Q: What does LDA give for TiNiCuZn (space group P4mm)?
A: The electronic DOS in a window of about ±0.2 eV centered on the Fermi energy is 0.759 states/eV per atom and the average v$_{F}$ is 2.994 10⁵ m/s.